Computed values

Pt2Al3 intermetallic (P-3m1), isolated 2.08 nm thick (0001) slab, 20-atomic-layer slab, Al-terminated on both sides, unrelaxed spacing of 0.97 Å to the subsurface Pt layer
functional: RPBE on rescaled r²SCAN geometries
remark: this method missed its lab check on elements' work functions
Φ: 4.16 eV

H-adsorbed cubic TaN(100) (θ = 15.6 H/nm², initially adsorbate-free surface), surface unit cell of 0.77 nm²
functional: RPBE//r²SCAN+rVV10
remark: a rebuilt layer, which a real surface needn't reach; r2SCAN+rVV10's magnetism here may be an artefact; the slab may be too thin; the starting surface has a lower form
electron work function: 4.57 eV
Δφ vs. the unmodified surface: 1.63 eV

initially bare Au(100), after adsorbing 17.8 Cl per nm², 1.34 nm² cell
functional: rev-vdW-DF2//r²SCAN+rVV10
remark: a lower structure may exist; a rebuilt layer, which a real surface needn't reach; r2SCAN+rVV10 missed its lab check on level shifts
electron work function: 7.00 eV
Δφ vs. the unmodified surface: 1.70 eV

N atoms adsorbed on the η2-phase CuAl (001) surface, Al/Cu-terminated, in the b < c < a cell setting, 1.23 nm² surface supercell
functional: rev-vdW-DF2
remark: the surface itself rearranges; lies above a mixture of thinner and denser layers in rev-vdW-DF2
eΦ at an adsorbate coverage of 2.4 per nm²: 4.33 eV
average QTAIM (Bader) charge per adsorbate at 2.4 nm⁻²: -2.00 e
eΦ at an adsorbate coverage of 4.1 per nm²: 4.31 eV
average QTAIM (Bader) charge per adsorbate at 4.1 nm⁻²: -2.01 e
eΦ at an adsorbate coverage of 6.5 per nm²: 4.24 eV
average QTAIM (Bader) charge per adsorbate at 6.5 nm⁻²: -2.02 e

zirconium silicide (ZrSi2) (Cmcm), isolated 3.96 nm thick (010) slab, 26-atomic-layer slab, Si-terminated on both sides, unrelaxed spacing of 2.14 Å to the subsurface Zr layer
functional: RPBE on rescaled r²SCAN geometries
remark: this method missed its lab check on elements' work functions
Φ: 5.17 eV

PtAl intermetallic (P2_13), isolated 3.1 nm thick (110) slab, 54-layer slab, Al-terminated on both sides, surface layer 0.65 Å above the next Al/Pt layer before relaxation
functional: r2SCAN meta-GGA
remark: this method missed its lab check on elements' work functions
Φ: 4.71 eV